Simulation summary

Q: What does r2SCAN give for Al substituting for Si at the (113) twin boundary in C54 TiSi2 (substituting on the most open Si site, one solute atom per 0.72 nm², with a the shortest axis and c the longest) (remark: not checked against measurements)?
A: The segregation energy from a substitutional site in bulk TiSi2 (negative if bound) is -0.69 eV.